Compound	Symmetry	Case	Theory	Result	measured
Co7InN2	Fm-3m, cubic	-	r²SCAN	density 8.63 g/cm³; energy above competing phases 84 meV/atom; cohesive energy 4.44 eV/atom; states at Fermi level 0.63 per eV per atom	-
CuO32Sn3Zr12	I-43m, cubic	-	r²SCAN	density 6.27 g/cm³; energy above competing phases 85 meV/atom; cohesive energy 6.71 eV/atom	-
BaNi2O6Sr	P-6m2, hexagonal	spin-unpolarized	r²SCAN	density 5.78 g/cm³; cohesive energy 4.95 eV/atom	-
cubic BaO3Ti	Pm-3m, cubic	-	r²SCAN	density 6.08 g/cm³; energy above competing phases 9 meV/atom; cohesive energy 6.43 eV/atom	density 6.017 g/cm³ (cubic, above 393 K)
NbW2Mo	Immm	-	r²SCAN	density 14.20 g/cm³; energy above competing phases 9 meV/atom; cohesive energy 7.08 eV/atom; states at Fermi level 0.40 per eV per atom	-
AgMg4O16Ti5	P1, triclinic	-	r²SCAN	density 4.03 g/cm³; energy above competing phases 108 meV/atom; cohesive energy 5.81 eV/atom	-
Al3CuSc2	R-3m, rhombohedral	-	r²SCAN	density 3.81 g/cm³; energy above competing phases -7 meV/atom; cohesive energy 4.31 eV/atom; states at Fermi level 0.66 per eV per atom	-
Sc16O15	R-3m	-	r²SCAN	density 4.52 g/cm³; energy above competing phases 86 meV/atom; cohesive energy 6.48 eV/atom; states at Fermi level 0.48 per eV per atom	-
Br7Mg2Rb3	I4/mmm, tetragonal	-	r²SCAN+rVV10	density 3.76 g/cm³; energy above competing phases 11 meV/atom; cohesive energy 3.24 eV/atom	-
RbLi2PSe4	I-42m	-	r²SCAN+rVV10	density 3.64 g/cm³; energy above competing phases 4 meV/atom; cohesive energy 3.26 eV/atom	-
GaNd2Te	R-3m, rhombohedral	-	r²SCAN	density 6.61 g/cm³; energy above competing phases 77 meV/atom; states at Fermi level 0.51 per eV per atom	-
IrSnU	P-62m, hexagonal	-	r²SCAN	density 14.16 g/cm³; energy above competing phases -110 meV/atom; cohesive energy 5.95 eV/atom; states at Fermi level 0.88 per eV per atom	-
TmYO2(O2)	Cm	-	r²SCAN	density 7.12 g/cm³; energy above competing phases 9 meV/atom	-
PbTb4Te3	Pm-3m	-	r²SCAN+rVV10	density 8.67 g/cm³; energy above competing phases 5 meV/atom; states at Fermi level 0.34 per eV per atom	-
AlMn5	P-3m1, trigonal	-	r²SCAN	density 5.77 g/cm³; energy above competing phases 7 meV/atom; cohesive energy 3.41 eV/atom; states at Fermi level 0.61 per eV per atom	-
AsIn3Se4Zn	P1, triclinic	-	r²SCAN+rVV10	density 5.41 g/cm³; energy above competing phases 5 meV/atom; cohesive energy 3.25 eV/atom	-
Cu48Ge18He	P1, triclinic	spin-unpolarized	r²SCAN	density 8.35 g/cm³; cohesive energy 3.75 eV/atom; states at Fermi level 0.282 per eV per atom	-
Zn2TeSe	P-4m2	-	r²SCAN+rVV10	density 5.56 g/cm³; energy above competing phases 25 meV/atom; cohesive energy 2.80 eV/atom	-
In2GeS	I-42d	-	r²SCAN	density 4.99 g/cm³; energy above competing phases 16 meV/atom; cohesive energy 3.25 eV/atom	-
CuErPb	P63mc, hexagonal	-	r²SCAN	density 11.14 g/cm³; energy above competing phases 29 meV/atom; states at Fermi level 0.12 per eV per atom	-
AgBe2Ti2	P4/mbm, tetragonal	spin-unpolarized	r²SCAN	density 5.50 g/cm³; cohesive energy 4.06 eV/atom; states at Fermi level 0.59 per eV per atom	-
Nb2O6RbSr	P4/mmm, tetragonal	-	r²SCAN+rVV10	density 5.79 g/cm³; energy above competing phases -30 meV/atom; cohesive energy 6.35 eV/atom; states at Fermi level 0.18 per eV per atom	-
Ag2O4SiZn	Pc, monoclinic	-	r²SCAN	density 5.96 g/cm³; energy above competing phases 15 meV/atom; cohesive energy 4.49 eV/atom	-
Ce11O20	P-1, triclinic	-	r²SCAN	density 6.76 g/cm³; energy above competing phases -2 meV/atom; cohesive energy 6.99 eV/atom	-